Calculated properties

- trigonal AlLiF4 (P3121, no. 152): r2SCAN, of the electrons alone, at long wavelengths birefringence 0.003, refractive index 1.308
- tetragonal SrTl2I4 (I4/mmm, no. 139): r2SCAN, of the electrons alone birefringence 0.065, refractive index 2.208
- orthorhombic La2PbS4 (Pnma, no. 62): r2SCAN, of the electrons alone, at long wavelengths birefringence 0.073, refractive index 2.683
- tetragonal PbBaF4 (P4/mmm, no. 123): HSE06, of the electrons alone, at long wavelengths birefringence 0.018, refractive index 1.606
- trigonal AgLaBaCl6 (P3, no. 143): r2SCAN, of the electrons alone, at long wavelengths birefringence 0.025, refractive index 1.916
- hexagonal Tl3BO3 (P63/m, no. 176): r2SCAN, of the electrons alone, at long wavelengths birefringence 0.055, refractive index 2.400
- monoclinic RbGeCl3 (P21/m, no. 11): HSE06, of the electrons alone, at long wavelengths birefringence 0.095, refractive index 1.635
- monoclinic LaO4I (Cc, no. 9): r2SCAN, of the electrons alone, at long wavelengths birefringence 0.074, refractive index 2.102
- orthorhombic AuCuH2S2 (Cmme, no. 67): r2SCAN, of the electrons alone birefringence 0.564, refractive index 2.386
- Re2Sb4O13 (P21/c): r2SCAN, of the electrons alone, at long wavelengths birefringence 0.036, refractive index 2.005
- Na2CO3 (C2/m): HSE06, of the electrons alone, at long wavelengths birefringence 0.137, refractive index 1.484; vs measured: refractive index = 1.535 (powder)
- rhombohedral SnCaTe2 (R-3m, no. 166): r2SCAN, of the electrons alone, at long wavelengths birefringence 0.287, refractive index 3.300
- monoclinic GaSr2GeP (P21/m, no. 11): r2SCAN, of the electrons alone, at long wavelengths birefringence 1.301, refractive index 3.664
- monoclinic UB2O6 (C2, no. 5): r2SCAN, of the electrons alone, at long wavelengths birefringence 0.190, refractive index 1.789
- tetragonal SrCs2Cl4 (I-42d, no. 122): r2SCAN, of the electrons alone birefringence 0.020, refractive index 1.654
- Hf3Cl10 (P-1): r2SCAN, of the electrons alone, at long wavelengths birefringence 0.874, refractive index 2.017
- ZrBr4 (Cmmm): r2SCAN, of the electrons alone, at long wavelengths birefringence 0.282, refractive index 2.031
- TlBiS2 (R-3m): r2SCAN, of the electrons alone birefringence 0.080, refractive index 3.605
- hexagonal Na2O2 (P-62m, no. 189): r2SCAN, of the electrons alone, at long wavelengths birefringence 0.166, refractive index 1.538
- TlNi2S3 (R-3m): r2SCAN, of the electrons alone, at long wavelengths birefringence 0.716, refractive index 4.100
- Tl4SnS3 (P4/ncc): r2SCAN, of the electrons alone, at long wavelengths birefringence 0.316, refractive index 3.472
- orthorhombic BeBrCl (Pmm2, no. 25): r2SCAN, of the electrons alone, at long wavelengths birefringence 0.112, refractive index 1.765
- orthorhombic AuRbTe (Pmma, no. 51): r2SCAN, of the electrons alone, at long wavelengths birefringence 0.730
- monoclinic WHg2O4 (C2/c, no. 15): r2SCAN, of the electrons alone, at long wavelengths birefringence 0.487, refractive index 2.419
- rhombohedral NbRbO3 (R3m, no. 160): HSE06, of the electrons alone, at long wavelengths birefringence 0.140, refractive index 2.060
- beta-GaS (P63/mmc, no. 194): r2SCAN, of the electrons alone, at long wavelengths birefringence 0.325, refractive index 2.420; vs measured: refractive index = 2.715 (at 633 nm)
- Na2SiAs2 (Ibam): r2SCAN, of the electrons alone, at long wavelengths birefringence 0.565, refractive index 2.649
- grumiplucite (Bi2HgS4) (C2/m): r2SCAN, of the electrons alone, at long wavelengths birefringence 0.286, refractive index 3.166
- monoclinic RbGeI3 (Cc, no. 9): r2SCAN, of the electrons alone, at long wavelengths birefringence 0.273, refractive index 2.255
- tetragonal MgLiBN2 (I-4m2, no. 119): HSE06, of the electrons alone, at long wavelengths birefringence 0.232, refractive index 1.712
- Li3NbOCl5 (P2/m): r2SCAN, of the electrons alone birefringence 0.303, refractive index 1.955
- monoclinic Y2O4 (C2/m, no. 12): HSE06, of the electrons alone, at long wavelengths birefringence 0.116, refractive index 1.904